According to harmonic transition-state theory on rev-vdW-DF2, the surface reaction Si2H6(ads) → SiH3SiH2(ads) + H(ads) on C49-TiSi2(021) with Si termination (lattice parameters a < c < b) (remark: this method missed its lab check on barriers) has a log10 of the forward rate constant in s⁻¹ at 200 °C of 12.4, a log10 of the forward rate constant in s⁻¹ at 300 °C of 12.4, a log10 of the forward rate constant in s⁻¹ at 400 °C of 12.5, a log10(k_rev/s⁻¹) at 300 °C, per site at unit coverages of 3.3 and a base-10 logarithm of the reactive sticking coefficient at 300 °C of -0.6.

According to harmonic transition-state theory on optB88-vdW//rev-vdW-DF2, the surface reaction CpAl(N(CH3)2)2(ads) → Al(N(CH3)2)2(ads) + Cp(ads) on Al/Ni-terminated NiAl(110) (remark: the same calculation in rev-vdW-DF2 missed its lab check on barriers) has a log10 of the forward rate constant in s⁻¹ at 200 °C of 5.1, a log10 of the forward rate constant in s⁻¹ at 300 °C of 6.6, a log10 of the forward rate constant in s⁻¹ at 400 °C of 7.6, a log10(k_rev/s⁻¹) at 300 °C, per site at unit coverages of 7.2 and a base-10 logarithm of the reactive sticking coefficient at 300 °C of 0.0.

According to harmonic transition-state theory on optB88-vdW//rev-vdW-DF2, the elementary step Rh(PF3)3* → Rh(PF3)2* + PF3* on RhAl(110) with mixed Al/Rh termination (remark: the same calculation in rev-vdW-DF2 missed its lab check on barriers) has a log10 of the forward rate constant in s⁻¹ at 200 °C of 6.3, a log10 of the forward rate constant in s⁻¹ at 300 °C of 7.3, a log10 of the forward rate constant in s⁻¹ at 400 °C of 8.1 and a log10(k_rev/s⁻¹) at 300 °C, per site at unit coverages of 1.0.

At the harmonic transition-state theory on r²SCAN+rVV10//rev-vdW-DF2 level, the dissociation of adsorbed MoOCl4 into adsorbed MoOCl3 and Cl on CH3-precovered Mo(110) (7.1 CH3 per nm²) (surface cell area 1.12 nm²) (remark: the same calculation in rev-vdW-DF2 missed its lab check on clean surfaces' barriers; the layer rearranges into a higher form than its reference, and a lower one may exist; the barrier may be too high, as the path starts above the reactants' lowest state; may be too fast, as any rise to the separated fragments isn't counted) shows a log10 of the forward rate constant in s⁻¹ at 200 °C of 4.6, a log10 of the forward rate constant in s⁻¹ at 300 °C of 6.0 and a log10 of the forward rate constant in s⁻¹ at 400 °C of 7.0.

At the harmonic transition-state theory on rev-vdW-DF2 level, the reaction Al(C2H5)3I* → Al(C2H5)2I* + C2H5* on Al-terminated Al3Ta(110) (remark: this method missed its lab check on barriers; the saddle is mainly another motion than the bond's breaking) shows a log10 of the forward rate constant in s⁻¹ at 200 °C of 8.4, a log10 of the forward rate constant in s⁻¹ at 300 °C of 9.2, a log10 of the forward rate constant in s⁻¹ at 400 °C of 9.7 and a log10(k_rev/s⁻¹) at 300 °C, per site at unit coverages of 4.0.

According to harmonic transition-state theory on RPBE//rev-vdW-DF2, the reaction C2H5* → C2H4* + H* on Si-terminated hexagonal MoSi2(10-11) (remark: the surface itself rearranges) has a log10 of the forward rate constant in s⁻¹ at 200 °C of -3.4, a log10 of the forward rate constant in s⁻¹ at 300 °C of -0.7, a log10 of the forward rate constant in s⁻¹ at 400 °C of 1.2 and a log10(k_rev/s⁻¹) at 300 °C, per site at unit coverages of -0.6.

According to harmonic transition-state theory on RPBE//rev-vdW-DF2, the reaction cyclo[C(C(C)(CH3))CHCC(CH2)CHCH]* → cyclo[C(C(C)(CH3))CCC(CH2)CHCH]* + H* on Ru(0001) has a log10 of the forward rate constant in s⁻¹ at 200 °C of 8.3, a log10 of the forward rate constant in s⁻¹ at 300 °C of 9.2, a log10 of the forward rate constant in s⁻¹ at 400 °C of 9.9 and a log10(k_rev/s⁻¹) at 300 °C, per site at unit coverages of 7.5.

According to harmonic transition-state theory on rev-vdW-DF2, AlH2(Me-amd)* decomposition to AlH2* and Me-amd* on Ni(111) (Me-amd: N,N'-dimethylacetamidinate) (remark: this method missed its lab check on barriers; a reactant or product has no intact minimum; further bonds break past the saddle) has a log10 of the forward rate constant in s⁻¹ at 200 °C of 4.6, a log10 of the forward rate constant in s⁻¹ at 300 °C of 6.1, a log10 of the forward rate constant in s⁻¹ at 400 °C of 7.1 and a base-10 logarithm of the reactive sticking coefficient at 300 °C of 0.0.

According to harmonic transition-state theory on RPBE//rev-vdW-DF2, the reaction SiF2* → SiF* + F* on W(110) has a log10 of the forward rate constant in s⁻¹ at 200 °C of 10.7, a log10 of the forward rate constant in s⁻¹ at 300 °C of 11.0, a log10 of the forward rate constant in s⁻¹ at 400 °C of 11.2, a log10(k_rev/s⁻¹) at 300 °C, per site at unit coverages of 7.7 and a base-10 logarithm of the reactive sticking coefficient at 300 °C of 0.0.

At the harmonic transition-state theory on RPBE//rev-vdW-DF2 level, Ta(NH3)Cl4_ads → Ta(HCl)(NH2)Cl3_ads on TaN(10-11) (ε phase, N surface termination) (remark: only an estimate, as no saddle converged; further bonds break past the saddle) shows a log10 of the forward rate constant in s⁻¹ at 200 °C of -2.9, a log10 of the forward rate constant in s⁻¹ at 300 °C of 0.1, a log10 of the forward rate constant in s⁻¹ at 400 °C of 2.2 and a decadic logarithm of the backward rate coefficient in s⁻¹ at 300 °C of 6.7.

According to harmonic transition-state theory on rev-vdW-DF2, the reaction ScI3* + H* → ScI2* + HI* on Sc/Si-terminated ScSi(010) (axes c < a < b) (remark: this method missed its lab check on barriers; close to its periodic image, so may depend on the cell's size; no saddle, and the path may rise further) has a log10 of the forward reaction rate per site in s⁻¹ at unit coverages and 200 °C of -16.6, a log10 of the forward reaction rate per site in s⁻¹ at unit coverages and 300 °C of -11.2, a log10 of the forward reaction rate per site in s⁻¹ at unit coverages and 400 °C of -7.3 and a log10(k_rev/s⁻¹) at 300 °C, per site at unit coverages of 13.1.

At the harmonic transition-state theory on r²SCAN+rVV10//rev-vdW-DF2 level, the H-transfer step from adsorbed CH3CH to the Ir(111) surface, CH3CH* → CH2CH* + H* (remark: the same calculation in rev-vdW-DF2 missed its lab check on barriers) shows a log10 of the forward rate constant in s⁻¹ at 200 °C of 10.7, a log10 of the forward rate constant in s⁻¹ at 300 °C of 11.1, a log10 of the forward rate constant in s⁻¹ at 400 °C of 11.4 and a log10(k_rev/s⁻¹) at 300 °C, per site at unit coverages of 7.3.

At the harmonic transition-state theory on r²SCAN+rVV10//rev-vdW-DF2 level, the conversion of Al(CH3CH(CH2)CH3)Cl(ad) to AlCl(ad) + CH3CH(CH2)CH3(ad) on the mixed Al/Co termination of CoAl(110) (remark: the same calculation in rev-vdW-DF2 missed its lab check on barriers; the slab's lower magnetic state isn't used) shows a log10 of the forward rate constant in s⁻¹ at 200 °C of 7.9, a log10 of the forward rate constant in s⁻¹ at 300 °C of 8.6, a log10 of the forward rate constant in s⁻¹ at 400 °C of 9.1 and a log10(k_rev/s⁻¹) at 300 °C, per site at unit coverages of 5.6.

According to harmonic transition-state theory on r²SCAN+rVV10//rev-vdW-DF2, the reaction Hf(NH2)Cl* → Hf(NH2)* + Cl* on Hf/N-terminated HfN(100) (remark: the same calculation in rev-vdW-DF2 missed its lab check on barriers; the program warned about an electronic state) has a log10 of the forward rate constant in s⁻¹ at 200 °C of 0.0, a log10 of the forward rate constant in s⁻¹ at 300 °C of 2.2, a log10 of the forward rate constant in s⁻¹ at 400 °C of 3.8 and a log10(k_rev/s⁻¹) at 300 °C, per site at unit coverages of 9.6.

According to harmonic transition-state theory on rev-vdW-DF2, the reaction MoO(NH)* → Mo(OH)N* on Mo/N-terminated β-Mo2N(001) (remark: this method missed its lab check on barriers) has a log10 of the forward rate constant in s⁻¹ at 200 °C of -15.5, a log10 of the forward rate constant in s⁻¹ at 300 °C of -10.4, a log10 of the forward rate constant in s⁻¹ at 400 °C of -6.9 and a decadic logarithm of the backward rate coefficient in s⁻¹ at 300 °C of -3.8.

According to harmonic transition-state theory on rev-vdW-DF2, the reaction AlH3* → AlH2* + H* on Rh(111) (remark: this method missed its lab check on barriers) has a log10 of the forward rate constant in s⁻¹ at 200 °C of 13.0, a log10 of the forward rate constant in s⁻¹ at 300 °C of 13.1, a log10 of the forward rate constant in s⁻¹ at 400 °C of 13.1 and a base-10 logarithm of the reactive sticking coefficient at 300 °C of 0.0.

According to harmonic transition-state theory on RPBE//rev-vdW-DF2, CHNH* → CNH* + H* on the Si-terminated TaSi2(10-12) surface (remark: the surface itself rearranges) has a log10 of the forward rate constant in s⁻¹ at 200 °C of 2.7, a log10 of the forward rate constant in s⁻¹ at 300 °C of 4.7, a log10 of the forward rate constant in s⁻¹ at 400 °C of 6.1 and a log10(k_rev/s⁻¹) at 300 °C, per site at unit coverages of 4.9.

According to harmonic transition-state theory on RPBE//rev-vdW-DF2, loss of one I atom from adsorbed SiBr2I to the surface, forming SiBr2* and I*, on Si-terminated WSi2(112) in the tetragonal phase has a log10 of the forward rate constant in s⁻¹ at 200 °C of 8.1, a log10 of the forward rate constant in s⁻¹ at 300 °C of 8.8, a log10 of the forward rate constant in s⁻¹ at 400 °C of 9.4 and a log10(k_rev/s⁻¹) at 300 °C, per site at unit coverages of 5.6.

At the harmonic transition-state theory on RPBE//rev-vdW-DF2 level, the Cl-transfer step from adsorbed SiCl(CH3)3 to the Co(0001) surface, SiCl(CH3)3* → Si(CH3)3* + Cl* (remark: the reactant is unbound in this method, so this means little) shows a log10 of the forward rate constant in s⁻¹ at 200 °C of 1.7, a log10 of the forward rate constant in s⁻¹ at 300 °C of 3.5 and a log10 of the forward rate constant in s⁻¹ at 400 °C of 4.8.

According to harmonic transition-state theory on RPBE//rev-vdW-DF2, SiHCH3(a) → CH3(a) + SiH(a) on the copper (111) surface has a log10 of the forward rate constant in s⁻¹ at 200 °C of -1.3, a log10 of the forward rate constant in s⁻¹ at 300 °C of 1.2, a log10 of the forward rate constant in s⁻¹ at 400 °C of 2.9 and a log10(k_rev/s⁻¹) at 300 °C, per site at unit coverages of 10.4.

At the harmonic transition-state theory on RPBE//rev-vdW-DF2 level, the reaction Sc(Me-amd)(Cp)* → Sc(Me-amd)* + (Cp)* on Al/Sc-terminated Al3Sc(111) (Me-amd: N,N'-dimethylacetamidinate) (remark: DFT didn't follow the whole path) shows a log10 of the forward rate constant in s⁻¹ at 200 °C of -0.2, a log10 of the forward rate constant in s⁻¹ at 300 °C of 2.2, a log10 of the forward rate constant in s⁻¹ at 400 °C of 3.8 and a log10(k_rev/s⁻¹) at 300 °C, per site at unit coverages of 7.1.

At the harmonic transition-state theory on r²SCAN+rVV10//rev-vdW-DF2 level, SiF3* -> SiF2* + F* on IrSi(011) with Si termination, in the b < a < c setting (remark: the same calculation in rev-vdW-DF2 missed its lab check on barriers) shows a log10 of the forward rate constant in s⁻¹ at 200 °C of 10.6, a log10 of the forward rate constant in s⁻¹ at 300 °C of 10.9, a log10 of the forward rate constant in s⁻¹ at 400 °C of 11.1 and a log10(k_rev/s⁻¹) at 300 °C, per site at unit coverages of 6.2.

At the harmonic transition-state theory on rev-vdW-DF2 level, the reaction Al(CH3)3I* + Cu* → Al(CH3)2I* + Cu(CH3)* on Al-terminated θ-CuAl2(001) (remark: this method missed its lab check on barriers; the surface itself rearranges; only an estimate, as no saddle converged) shows a log10 of the forward reaction rate per site in s⁻¹ at unit coverages and 200 °C of 3.5, a log10 of the forward reaction rate per site in s⁻¹ at unit coverages and 300 °C of 5.2 and a log10 of the forward reaction rate per site in s⁻¹ at unit coverages and 400 °C of 6.4.

At the harmonic transition-state theory on r²SCAN+rVV10//rev-vdW-DF2 level, the bond-breaking step that turns adsorbed AlH3Cl into adsorbed AlH2Cl plus hydrogen adatom on Al/Ir-terminated IrAl(110) (remark: the same calculation in rev-vdW-DF2 missed its lab check on barriers; a bond is so stretched that an adsorbate may be little more than its pieces; the barrier may be too low, as DFT didn't follow the whole path) shows a log10 of the forward rate constant in s⁻¹ at 200 °C of 11.6, a log10 of the forward rate constant in s⁻¹ at 300 °C of 11.9, a log10 of the forward rate constant in s⁻¹ at 400 °C of 12.1 and a log10(k_rev/s⁻¹) at 300 °C, per site at unit coverages of 4.0.